Computed values

VPt3S3Se5 [Cm], sheet, 2 layers | HSE06+D3(BJ) (remark: doubtful: this k-mesh is coarse for a metal) | CBM depth below vacuum: 5.1 eV
VNaF4 [No. 14], (001) face, 7.3-Å-thick slab | HISS | CBM depth below vacuum: 2.7 eV
TiMo4S8Se2 [Cm], sheet, 1 layer | rVV10 (remark: doubtful) | CBM depth below vacuum: 5.7 eV
GeI2 [P-3m1], sheet, 2 layers | DFT-LDA | CBM depth below vacuum: 3.9 eV
NaZnAsO4 [I-4], (100) surface, 10.2 Å film | HSE | CBM depth below vacuum: 3.7 eV
CoSrAsO6 [No. 149], (11-20) face, 7.3-Å-thick slab | GAM | CBM depth below vacuum: 6.0 eV
wolframite-type magnesium molybdate, (010) face, 5.7-Å-thick slab | WC | CBM depth below vacuum: 3.6 eV
BiAgSrSe3 [No. 11], (010) face, 8.4-Å-thick slab | r²SCAN | CBM depth below vacuum: 3.8 eV
double perovskite OsScCa2O6, (010) face, 11.2-Å-thick slab | r2SCAN+D3(BJ)-ATM (remark: not the ground state) | CBM depth below vacuum: 4.1 eV
In4Se3S, sheet | HSE12s | CBM depth below vacuum: 4.2 eV
Li2SrSe2 [P-3m1], (11-20) surface, 8.6 Å film | r²SCAN | CBM depth below vacuum: 1.7 eV
InAl4As3Sb2 [Cm], (010) surface, 6.3 Å film | MS-B86bl | CBM depth below vacuum: 4.8 eV
MgZnS2 [P3m1], (11-20) surface, 3.9 Å film | mBEEF | CBM depth below vacuum: 3.0 eV
ZrTiI4 [Cm], sheet, 3 layers | r2SCAN+D3(BJ) (remark: doubtful) | CBM depth below vacuum: 4.0 eV
AlGa2InSe6 [No. 15], (001) face, 9.8-Å-thick slab | DFT-LDA | CBM depth below vacuum: 4.9 eV
CrAsSe [No. 198], (001) face, 9.0-Å-thick slab | HSE | CBM depth below vacuum: 4.6 eV